compound & theory & Si-I distance (new bond in the first product) [Å] & Si-I Mayer bond order (new bond in the first product) & Hirshfeld charge on the Si in the first product [e] & H-C distance (new bond in the second product) [Å] & H-C Mayer bond order (new bond in the second product) \\
\hline
gas-phase proton-transfer reaction Si(CH₃)₄ + HI → SiI(CH₃)₃ + CH₄ & ωB97X-D3(BJ) & 2.45 & 1.06 & 0.35 & 1.10 & 1.00 \\